DFT results

compound, space group, method, result
BiOS, I4/mmm, DFT-PBEsol, single-crystal elastic constant C33 115.7 GPa; single-crystal elastic constant C44 2.05 GPa
Li3AgBr4, I-42m, DFT-PBEsol, single-crystal elastic constant C33 26.31 GPa; single-crystal elastic constant C44 8.28 GPa; Poisson's ratio (Voigt–Reuss–Hill average) 0.387; polycrystalline longitudinal sound velocity 2.875 km/s; aggregate shear-wave velocity VS 1.234 km/s; Debye temperature ΘD from the average sound velocity 141.1 K
Ca-Y-Pd-Al compound CaYPd4Al2, P-6m2, DFT-PBEsol, single-crystal elastic constant C33 101.6 GPa; single-crystal elastic constant C44 36.07 GPa; Poisson's ratio (Voigt–Reuss–Hill average) 0.316; polycrystalline longitudinal sound velocity 4.440 km/s; aggregate shear-wave velocity VS 2.305 km/s; Debye temperature ΘD from the average sound velocity 289.9 K
PtPdNi2Si2 (platinum palladium nickel silicide), P4mm, hybrid DFT (HSE06), single-crystal elastic constant C33 389.2 GPa; single-crystal elastic constant C44 89.92 GPa; Poisson's ratio (Voigt–Reuss–Hill average) 0.331; polycrystalline longitudinal sound velocity 5.606 km/s; aggregate shear-wave velocity VS 2.820 km/s; Debye temperature ΘD from the average sound velocity 406.0 K